First-principles data

TiBr4 adsorbed on Ru(0001), with a quarter layer of O in hcp hollows (2×2), coverage 0.99 per nm², intact
functional: r²SCAN+rVV10
remark: partly dissociated, with a bond stretched by over 18%; at best metastable, as a reacted form is lower in r2SCAN+rVV10; a bond of the surface opens
net charge of the adsorbed species by Bader partitioning: 0.02 e
adsorbate-induced work-function shift, Δφ: 0.14 eV

N(CH3)2 adsorbed on F-precovered Ir(111) with 9.7 F atoms per nm², supercell area of 1.03 nm²
functional: rev-vdW-DF2
net charge of the adsorbed species by Bader analysis: 0.13 e
ΔWF on adsorption: -1.14 eV
wavenumber of the stiffest harmonic adsorbate mode: 3030 cm-1

H2O adsorbed on a fluorinated α-Al2O3(0001) surface bearing 5.1 terminal F/nm² and 5.1 bridging F/nm², non-dissociative adsorption, θ = 0.73 nm⁻²
functional: r²SCAN+rVV10
remark: a bond of the surface opens
net charge of the adsorbed species by Bader partitioning: 0.01 e
adsorbate-induced shift of the vacuum level: -1.00 eV

H atom adsorbed on Mo(110) at a C6H6 precoverage of 1.7 nm⁻², supercell area of 1.75 nm²
functional: rev-vdW-DF2
net charge of the adsorbed species by Bader analysis: -0.47 e
ΔWF on adsorption: 0.04 eV
wavenumber of the stiffest harmonic adsorbate mode: 1148 cm-1

CF2 on α-cristobalite SiO2 (101) with 4.9 F per square nanometre, non-dissociative adsorption, θ = 0.61 nm⁻²
functional: r²SCAN+rVV10
remark: at best metastable, as a reacted form is lower in r2SCAN+rVV10
net charge of the adsorbed species by Bader partitioning: 0.02 e
adsorbate-induced shift of the vacuum level: -0.14 eV

Rh(cyclo[CH2CHCHCHCHCH])(MeCp) adsorbed on Rh(111)
functional: rev-vdW-DF2
net charge of the adsorbed species by Bader analysis: -0.29 e
change in work function due to adsorption of one adsorbate per 1.57 nm²: -1.21 eV
wavenumber of the stiffest harmonic adsorbate mode: 3080 cm-1